single Cu adatom at a B-type step on Cu(111) with Ru in every other edge site by PBEsol (remark: the added element's arrangement is assumed) => E<sub>step</sub> − E<sub>terrace</sub> (adatom at the lower step edge) -0.934 eV
aqueous reaction HOOCCOOH + Zn(OH)(OSn(OH)3)(H2O)2 → Zn(OH)(OC(O)(C(O)(OH)))(H2O)2 + Sn(OH)4, 1 M in pure H2O, no dissociation, no explicit solvent waters by LC-ωPBE-D3(BJ)/SMD//B3LYP-D4 (remark: checked against only a few measurements) => free-energy change ΔG from reactants to products at 25 °C -76.8 kJ mol⁻¹
non-crystalline In-Ga oxide of metal composition In:Ga = 1:1, O atom (bonded to 1 In and 2 Ga; to 2 In and 2 Ga without the defect; 3.41 Å from the defect) at interstitial H (charge -1; as a hydroxyl; nearest metals In at 2.6 Å, In at 2.7 Å, Ga at 2.8 Å, In at 2.8 Å and In at 3.0 Å) by LAK on r2SCAN geometries (remark: such values missed their lab check; a learned potential made the glass; the structure isn't a minimum in HSE06; metals trap two of the electrons, and in HSE06 such forms are almost never as stable as charge +1; includes a lasting rearrangement of the glass) => ¹⁷O QCC (C_Q) 3.51 MHz
gaseous Al(CH2Ph)Cl2, name: (benzyl)dichloroaluminium by ωB97M-V//ωB97X-D3(BJ) => aluminum 3p content of the orbital containing the added electron in the relaxed negative ion 36 %, aluminum 3s content of the orbital containing the added electron in the relaxed negative ion 30 %, chlorine 3p content of the orbital containing the added electron in the relaxed negative ion 13 %, carbon 2p content of the orbital containing the added electron in the relaxed negative ion 9 %, residual weight of the relaxed anion's extra-electron orbital after projecting out the occupied free-atom shells 10 %, r<sub>rms</sub> (added-electron orbital, anion at its optimized geometry) 2.1 Å
fluorite ceric oxide, yttrium dopant on a cerium site (Y<sub>Ce</sub>), Δμ<sub>i</sub> = 0 for all elements, relative to the elemental phases by r2SCAN with HSE06 band edges (remark: not checked against measurements) => defect formation enthalpy with the Fermi energy at midgap 1.29 eV, stable charge state q at midgap E<sub>F</sub> -1 e
dissociative ionization of gas-phase TiHCl by electron impact to give TiCl⁺ + H + 2e⁻ by B2GP-PLYP-D3(BJ)//ωB97X-D3(BJ) (remark: not checked against measurements) => thermochemical threshold E<sub>th</sub>(0 K) 9.71 eV
SiHI<sub>2</sub>(ads) on Si-terminated WSi<sub>2</sub>(112), tetragonal phase by rev-vdW-DF2 (remark: some starts fell apart, so it may be short-lived) => shortest Si_ads–Si_surf distance 2.34 Å, I-Si bond length of the adsorbed species 2.48 Å, Si-H bond length of the adsorbed species 1.50 Å
CuAl<sub>2</sub> (copper dialuminide) in I4/mcm, no. 140, tungsten dopant on an aluminum site (W<sub>Al</sub>) by r2SCAN (remark: not checked against measurements) => E<sub>sol</sub>(W), μ_W = E<sub>bulk</sub>(W), μ_Al = E<sub>bulk</sub>(Al) 1.25 eV
amorphous In-Ga-Zn-O (In:Ga:Zn = 1:3:2), O atom (bonded to 1 In and 2 Ga; 2.88 Å from the defect) at interstitial H (charge -1; as H on metal; nearest metals Zn at 1.9 Å, In at 1.9 Å, Ga at 2.6 Å, In at 2.8 Å and Zn at 2.8 Å) by HSE06 on r2SCAN geometries (remark: such values missed their lab check; a learned potential made the glass; usually not the lowest form at this charge; includes a lasting rearrangement of the glass) => ¹⁷O QCC (C_Q) 4.67 MHz
C in Fd-3m, As on C's site next to N on C's site, charge 0 by r2SCAN (remark: such values missed their lab check) => C 1s binding-energy shift from the defect-free crystal in the initial-state approximation (average of 2 atoms 1.8 Å from the defect center) 0.69 eV, initial-state C 1s ΔBE referenced to the defect-free host (1 atom, distance to defect center 2.1 Å, algebraic minimum over 2 nonequivalent sites at that distance) -1.86 eV, initial-state ΔE<sub>B</sub>(C 1s) w.r.t. perfect crystal (one atom at r = 2.1 Å from defect center, higher-valued of 2 site types at this r) -0.64 eV, C 1s binding-energy shift from the defect-free crystal in the initial-state approximation (average of 2 atoms 2.4 Å from the defect center) -0.11 eV, C 1s binding-energy shift from the defect-free crystal in the initial-state approximation (average of 2 atoms 2.5 Å from the defect center) -0.18 eV, C 1s binding-energy shift from the defect-free crystal in the initial-state approximation (average of 2 atoms 2.8 Å from the defect center) -0.40 eV
ionizing collision of an electron with a free GaCl<sub>3</sub>(CO) molecule producing GaCl<sub>2</sub>(CO) + Cl⁺ + 2e by r2SCAN-D4//ωB97X-D3(BJ) (remark: not checked against measurements) => thermochemical threshold E<sub>th</sub>(0 K) 17.27 eV
the gas-phase dissociation TaOF3⁻ → TaF3⁻ + O by ωB97M-V//ωB97X-D3(BJ) (remark: not checked against measurements) => E<sub>diss</sub> at 0 K 8.04 eV